Calculated properties

β-SiC, silver substitutional on silicon (Ag_Si), 3C polytype, charge 0, spin 3/2, about Td symmetry, nucleus: C with 3 Si at 1.85 Å and 1 Ag at 2.14 Å, 2.14 Å from the atom with the most spin, mean of 4 alike
functional: HSE06
principal ¹³C hyperfine value (smallest in size): 2.09 MHz
principal ¹³C hyperfine value (middle in size): 2.09 MHz
principal ¹³C hyperfine value (largest in size): 40.9 MHz
core-polarization part of the isotropic ¹³C hyperfine coupling: -16.5 MHz

Dy2O3 in Ia-3, Pb on Dy's site, on the 8a site with 6 O neighbours at a mean 2.28 Å
functional: r2SCAN with HSE06 band edges
remark: this method missed its lab check
highest stable charge: 1 e

fluorine-passivated α-Al2O3(0001) with 15.3 fluorine atoms per nm², reaction Al(CH3COO)3* → Al vacancy + Al(CH3COO)3(g) at a top Al atom (originally bonded to 3 O and 3 F), 1.37 nm² cell
functional: ωB97M-V//r2SCAN+rVV10
remark: not checked against measurements
desorption energy of the etch product: 3.26 eV

interstitial H near the interface of HfO2/SiO2 on Si(001), 1.3 Å into the amorphous SiO2 from interface 1, the upper (001) face of Si against SiO2, bonded to 1 Si at charge +1, bonded to 1 Si at charge -1
functional: HSE06
remark: one site in one model
net spin moment (charge state -1): 0.00 μB
length of the H atom's shortest bond, to Si (charge state -1): 1.464 Å
intrinsic atomic orbital (IAO) charge of the H atom (charge state -1): -0.18 e

amorphous In-Zn oxide (In:Zn = 5:1), O atom (bonded to 4 In at 2.08 to 2.21 Å), defect-free, quenched sample 7
functional: r2SCAN
remark: such values missed their lab check; a learned potential made the glass
quadrupole coupling C_Q of ¹⁷O: -1.54 MHz
field-gradient asymmetry η: 0.19

reaction Mo((CH3)3CNH2)((CH3)3CN)(NH)* → Mo((CH3)3CN)(NH)* + (CH3)3CNH2* on Mo/N-terminated β-Mo2N(001)
functional: harmonic transition-state theory on r2SCAN+rVV10//rev-vdW-DF2
remark: the same calculation in rev-vdW-DF2 missed its lab check on barriers
log10 of the forward rate constant in s⁻¹ (200 °C): 8.6
log10 of the forward rate constant in s⁻¹ (300 °C): 9.6
log10 of the forward rate constant in s⁻¹ (400 °C): 10.4

P atom inserted into amorphous Ir45Ta55, relaxed from the largest voids, mean over sites
functional: r2SCAN
remark: a learned potential made the glass
Bader charge of P (at the easiest hop's saddle): -1.01 e
Bader volume of P (at the easiest hop's saddle): 15.6 Å³
magnetic moment of P (at the easiest hop's saddle): 0 μB
distance from P to its nearest atom (at the easiest hop's saddle): 2.29 Å

scission of surface-bound CCHCHCC into surface-bound CCHCHC and a carbon adatom on the Al/Ru termination of RuAl(110)
functional: rev-vdW-DF2
remark: not checked against measurements
reaction energy (each species adsorbed separately): -0.14 eV

aq. H2O2 oxidation of Si(GeH3)(SiH3)(OH)-GeH3 (Si-Ge bond, SiGe cluster model), 3 further explicit waters, etchant at 1 mol/L, multistep oxidation
functional: r2SCAN-D4/SMD//B3LYP-D4
remark: this method missed its lab check
Gibbs energy of the reactant complex relative to the separated reactants (25 °C): 15.0 kJ/mol
Gibbs energy of the intermediate relative to the separated reactants (adduct, 25 °C): 61.2 kJ/mol
Gibbs energy of the second transition state relative to the separated reactants (Ge-O forms, Si-Ge breaks, O-O breaks and 4 H transfers, 25 °C): 60.1 kJ/mol
Gibbs energy of the product complex relative to the separated reactants (25 °C): -423.8 kJ/mol

gaseous InMe2Br, name: bromodimethylindium
functional: G0W0@ωB97X-D3(BJ)//ωB97X-D3(BJ)
remark: not checked against measurements
binding energy of occupied level 2 (counted from the highest, with levels of like energy grouped): 10.1 eV
binding energy of occupied level 3 (counted from the highest, with levels of like energy grouped): 10.4 eV
binding energy of occupied level 4 (counted from the highest, with levels of like energy grouped): 10.6 eV
binding energy of occupied level 5 (counted from the highest, with levels of like energy grouped): 13.6 eV
binding energy of occupied level 6 (counted from the highest, with levels of like energy grouped): 14.3 eV
binding energy of occupied level 7 (counted from the highest, with levels of like energy grouped): 22.0 eV

solvated intermediate in oxidation of the Ga-P bond of cluster Ga(OH)2(H2O)-PH2 (GaP model) by Cl2 in aqueous solution, 3 further explicit waters, etchant at 1 mol/L, multistep oxidation; at this point: with the bond whole and no new group other than water on the metal after the oxidant has split
functional: ωB97M-V/SMD//B3LYP-D4
Ga-P Wiberg bond order (bond to the leaving group): 0.38
intrinsic atomic orbital charge on the central Ga: 1.20 e
intrinsic atomic orbital charge on the leaving P: 0.45 e

aqueous cleavage of the Sn-O bond of Sn(OH)3-OSn(OH)2CH3 (a cluster model of a tin-oxo resist) by acid hydrolysis with H3O⁺, 3 further explicit waters, etchant at 1 mol/L, hydrolysis
functional: PBE0-D3(BJ)/SMD//B3LYP-D4
remark: this method missed its lab check; the change with temperature is unreliable; the metal has fewer neighbors than in many solids, so may react far more easily than its film; the metal may hold too few waters; ωB97M-V's barriers on metals are below measured ones; forms with a further bridge, which can be much lower, were left out
log10 of the Eyring rate per bond in s⁻¹ (80 °C, 1 mol/L of etchant): 9.4
log10 of the Eyring rate per bond in s⁻¹ (160 °C, 1 mol/L of etchant): 9.8

Al2O3 on InGa3Zn2O8 (both amorphous), O atom (bonded to 1 Al at 1.78 Å, 1 Ga at 1.87 Å and 1 In at 2.35 Å; bonded to the added Al; 3.9 Å into the amorphous InGa3Zn2O8 from the interface) at Al on Ga's site (charge 0; 2.1 Å into the amorphous InGa3Zn2O8 from the interface) in a stack
functional: PBEsol ΔSCF on HSE06 geometries
remark: atoms' shifts narrowly missed their lab check; one small model of the interface
core-level O 1s binding-energy shift (relative to the mean line inside the amorphous InGa3Zn2O8 without the defect): -0.18 eV
initial-state part of the O 1s shift (relative to the mean line inside the amorphous InGa3Zn2O8 without the defect): -0.37 eV
final-state (screening) part of the O 1s shift (relative to the mean line inside the amorphous InGa3Zn2O8 without the defect): 0.19 eV

Br-terminated Si(100)-(2×1) (one Br per dimer atom), one impact of a neutral 35 eV Ar atom, incident along the normal, aimed at a point 0.1 Å from the highest atom, which is Br, on a line that passes 0.10 Å from Br 2.1 Å above the top and 0.70 Å from Si at the top, slab at 0 K
functional: r2SCAN molecular dynamics
remark: not checked against measurements; one trajectory, not a mean
kinetic energy of the reflected Ar: 6.12 eV
share of its energy that the reflected Ar keeps: 17.5 %
exit angle of the reflected Ar (from the normal): 14 degrees
scattering angle of the reflected Ar (from its incident direction): 166 degrees

the aqueous reaction Si(CH3)2(CH2Cl)(OSiH3) + H3PO4 → Si(CH3)2(CH2Cl)(OP(O)(OH)2) + SiH3(OH), undissociated molecules at 1 mol/L in pure water, no explicit solvent
functional: DLPNO-CCSD(T)/CBS//B3LYP-D4 plus ωB97M-V/SMD solvation
remark: checked against only a few measurements
Gibbs energy of reaction at 25 °C: 4.8 kJ/mol

α-quartz SiO2 in P3_221, tin-tin pair (Sn_Si–Sn_Si), charge -1, spin 1/2, about C1 symmetry, nucleus: O with 1 Si at 1.59 Å and 1 Sn at 1.95 Å, 3.57 Å from the atom with the most spin
functional: HSE06
remark: a lower, rearranged state exists
isotropic ¹⁷O hyperfine coupling a: -85.2 MHz
axial ¹⁷O hyperfine coupling b (A∥ = a + 2b): -6.13 MHz
quadrupole coupling eQVzz/h of ¹⁷O: -5.22 MHz
field-gradient asymmetry η: 0.39
net spin on the atom (in its Voronoi cell): 0.059 electrons
net s spin on the atom (in its PAW sphere): 0.010 electrons

bixbyite In2O3, technetium substitutional on indium (Tc_In), charge +2, spin 1, on the In site with 6 O at a mean 2.19 Å, about C2 symmetry, nucleus: In with 6 O at 2.10 to 2.32 Å, 3.87 Å from the atom with the most spin, mean of 2 alike
functional: HSE06
quadrupole coupling eQVzz/h of ¹¹⁵In: -172 MHz
field-gradient asymmetry η: 0.68
net spin on the atom (in its Voronoi cell): 0.001 electrons
net s spin on the atom (in its PAW sphere): 0.001 electrons

AbC BcA-stacked ZrSSe/SnS2 heterobilayer with ZrSSe on top, ordered S-Zr-Se from the bottom, sites lettered from the bottom, anions in capitals, strained to a common lattice
functional: optB86b-vdW
remark: not checked against measurements
valence band maximum relative to the vacuum above: -5.916 eV
conduction band minimum relative to the vacuum above: -5.507 eV

elementary step HfF4* → HfF3* + F* at the Hf/N-terminated (100) surface of HfN
functional: RPBE//rev-vdW-DF2
activation barrier from the adsorbed reactant: 1.19 eV
energy of the transition state relative to the gas-phase reactant: -0.88 eV

elementary step Si2H6* → SiH3SiH2* + H* on F-covered Mo(321) with 10.8 preadsorbed F atoms per nm², 1.11 nm² cell
functional: rev-vdW-DF2
remark: this method missed its lab check on clean surfaces' barriers; the saddle is mainly another motion than the bond's breaking
energy of the transition state relative to the gas-phase reactant: -1.22 eV

neutral aqueous hydrolysis of Si(OH)3–OSi(OH)3 (a cluster mimicking SiO2) at the Si–O bond, 6 further explicit waters, in pure water, associative path
functional: ωB97M-V/SMD//B3LYP-D4
remark: this method missed its lab check
Gibbs energy barrier at 25 °C (largest rise from the reactants or any minimum reached first): 76.7 kJ/mol
log10 of the Eyring rate per bond in s⁻¹ (25 °C, in pure water): -0.6

Si3Ge in the P-4m2 structure with 3.12% substitution of Ge by In (3.8×10²⁰ cm⁻³), ordered alloy, periodic array of neutral dopants, at the undoped r2SCAN lattice, no spin-orbit coupling
functional: HSE06 on r2SCAN geometries
remark: this method missed its lab check
optical effective mass (undoped host with as many holes in rigid bands): 0.331 m_e
unscreened plasma energy (undoped host with as many holes in rigid bands): 1.25 eV

the aqueous cleavage of the Hf-N bond of HfF3-NH2 (a cluster model of the oxidised surface of a nitride of Hf) by acid hydrolysis with H3O⁺, 3 further explicit waters, etchant at 1 mol/L, hydrolysis
functional: DLPNO-CCSD(T)/CBS//B3LYP-D4 plus ωB97M-V/SMD solvation
remark: this method missed its lab check; includes the metal's uptake of water; the metal may hold too few waters
Gibbs energy of the reactant complex relative to the separated reactants (25 °C): -167.9 kJ/mol
Gibbs energy of the transition state relative to the separated reactants (Hf-N breaks and H transfer, 25 °C): -120.0 kJ/mol
Gibbs energy of the product complex relative to the separated reactants (25 °C): -184.3 kJ/mol

bare β-Ga2O3(010), ordered monolayer of the sulfonic acid C8H18O3S (R-SO3H → RSO3* + H*, R = octyl, H* on a surface anion), 1.46 molecules per nm², 1 per cell
functional: rev-vdW-DF2
remark: this kind of calculation missed its lab check; such tilts were far too large
tilt of the tails from the surface normal: 90 degrees

In3AlAs4 in P-43m, Au on Al's site, an ordered alloy
functional: DD-RSH-CAM
remark: this charge state isn't settled
distance from the Au atom to its nearest neighbour, As (charge +1): 2.48 Å
displacement of the Au atom from the lattice site (charge +1): 0.19 Å
distance from the Au atom to its nearest neighbour, As (charge 0): 2.51 Å
displacement of the Au atom from the lattice site (charge 0): 0.06 Å
distance from the Au atom to its nearest neighbour, As (charge -2): 2.53 Å
displacement of the Au atom from the lattice site (charge -2): 0.02 Å

β-Si3N4(0001) with 6.0 NH2 and 6.0 NH per nm², band of the N-H stretch of hydrogen-bonded NH bonded to two Si (one mode per cell) at the reacting site after the step Ru(chd)(CO)3 → Ru(chd)(CO)2* + CO (chd = 1,3-cyclohexadiene), 1.5 nm² cell
functional: r2SCAN+rVV10
remark: not checked against measurements; the product may have lower forms
infrared intensity (per cell, field normal to the surface): 8.1 km/mol

fluorinated monoclinic HfO2(001) with 7.6 bridging F per nm², recoil ejection of O from the surface, kick 25° from the outward normal at a random open azimuth to the O atom, which has 2 O-Hf bonds to the surface and lies 0.21 Å below the highest atom, 1.06 nm² cell at 0 K, one trajectory after a recoil of 13.11 eV
functional: r2SCAN molecular dynamics
gain in potential energy (at 5.13 fs): 1.99 eV
gain in potential energy (at 10.07 fs): 4.72 eV
gain in potential energy (at 16.87 fs): 6.91 eV
gain in potential energy (at 25.85 fs): 8.15 eV
gain in potential energy (at 37.25 fs): 9.12 eV
gain in potential energy (at 51.47 fs): 9.75 eV

ordered Hf0.5Zr0.5O2 in Pc, fluorine-scandium pair (F_O–Sc_Hf), polar orthorhombic phase, Hf and Zr in alternate (001) planes, charge -1, spin 1/2, on the O site with 2 Hf and 1 Zr at a mean 2.11 Å, about C1 symmetry, nucleus: Zr with 7 O at 2.06 to 2.26 Å, 3.52 Å from the atom with the most spin
functional: r2SCAN on HSE06 geometries
remark: hardly checked against measurements for such a metal; much of the isotropic part may be the PAW potential's error; the isotropic part is numerically unsure by about 3 MHz; the orbital term is left out, and may be large; the isotropic part lacks core polarization; in a test radical the isotropic part was over 25% off the all-electron value
isotropic ⁹¹Zr hyperfine coupling a: -10.8 MHz

CuCl2(001) facet, reaction Cu(PF3)* + PF3(g) → Cu(PF3)2* at a top Cu atom (originally bonded to 4 Cl), 1.67 nm² cell
functional: HSE06-D3(BJ)//r2SCAN+rVV10
remark: not checked against measurements; a lower magnetic state may exist; a state may be metastable; an electron also moves, which the equation doesn't show; another spin state is close in energy; its electronic state is in doubt
reaction energy of the ligand's uptake: 0.75 eV

a single O adatom on Ru(10-10)
functional: PBEsol
distance to the nearest Ru atom (at its lowest site): 2.01 Å
height above the clean surface's outermost atom (at its lowest site): 1.09 Å
Bader charge (at its lowest site): -0.83 e
magnitude of its Hirshfeld spin moment (at its lowest site): 0.00 μB

MoO2Br2(ads) on Si-terminated t-MoSi2(112) (Cl precoverage = 8.1 nm⁻²), 1.24 nm² cell
functional: rev-vdW-DF2
remark: the surface itself rearranges; an adsorbed state may be short-lived; the layer has a lower arrangement that the search missed; may include a further rebuilding of the surface
net Bader charge on the adsorbate: -0.63 e
work function change on adsorption: 0.05 eV
highest harmonic wavenumber of the adsorbate: 997 cm-1

zinc-blende ZnSe in F-43m, Se on Zn's site, net spin 0 μB at charge 0 and 1 μB at charge -1
functional: HISS + one-dimensional multiphonon theory with HSE06 coupling
remark: a lower electronic state was found; one vibration describes it poorly; such values missed their lab check badly, and real capture can be far faster
direct multiphonon capture cross-section at 300 K (electron capture at charge 0): 2.8e-15 cm²